formula & space group & method & remark & net magnetization [μ_B/atom] \\
\hline
Tl$_{2}$TiBr$_{6}$ & No. 14 & r2SCAN+rVV10 & - & 0.00 \\
Mg3MnSe4 & P-4m2 & r2SCAN+rVV10 & - & 0.00 \\
zirconium(I) bromide & No. 129 & DFT-PBE & - & 0.00 \\
LiSrAgTe2 & P2/m & r2SCAN+rVV10 & - & 0.00 \\
TlAlTe$_{2}$ & No. 12 & r2SCAN+rVV10 & - & 0.00 \\
GeF2 & I-4 & r2SCAN+rVV10 & - & 0.00 \\
copper(II) tetracyanonickelate & No. 63 & r2SCAN+rVV10 & - & 0.00 \\
Cs$_{4}$Ni$_{3}$O$_{7}$ & No. 5 & r2SCAN+U & the magnetic order is undecided & 0.14 \\
Ag$_{2}$La$_{2}$Ti$_{3}$O$_{10}$ & No. 139 & DFT-r2SCAN & - & 0.00 \\
W$_{2}$TeCl$_{5}$ & No. 12 & r2SCAN+rVV10 & - & 0.00 \\
Lu$_{3}$GaO$_{6}$ & No. 36 & DFT-r2SCAN & - & 0.00 \\
NaY$_{2}$CuS$_{4}$ & No. 12 & DFT-r2SCAN & - & 0.00 \\
Heusler Ni$_{2}$NbAl & - & DFT-r2SCAN & - & 0.00 \\
RbCuCl3 & Pnma & DFT-r2SCAN & the magnetic order is undecided & 0.20 \\
NbReNi2B2 & Pmc21 & DFT-PBE & - & 0.00 \\
BaMnAs$_{2}$ & No. 38 & DFT-r2SCAN & - & 0.00 \\
W$_{2}$Cl$_{7}$ & No. 5 & r2SCAN+U+rVV10 & - & 0.56 \\
pyrite-type NiS2 & Pa-3 & DFT-r2SCAN & - & 0.00 \\
Hf3Rh3BiSb2 & P3m1 & r2SCAN+D4 & - & 0.00 \\
ZnNiCo$_{3}$O$_{8}$ & No. 8 & r2SCAN+U & - & 0.00 \\
ordered Cs$_{0.2}$K$_{0.8}$Br & No. 129 & r2SCAN+rVV10 & - & 0.00 \\
chalcopyrite MgSiAs2 & I-42d & r2SCAN+rVV10 & - & 0.00 \\
chromium antimonate & No. 65 & DFT-PBE & - & 0.00 \\
iron(III) tellurate & No. 4 & r2SCAN+rVV10 & - & 0.00 \\